Compound, Functional, Remark, "Energy change of the surface reaction, each species adsorbed on its own [eV]"
the reaction cyclo[C(O)CCHCH2CHCCH2CH2]* → CCHCH2CHCCH2CH2CO* on Pt(111), RPBE//rev-vdW-DF2, not checked against measurements, -0.85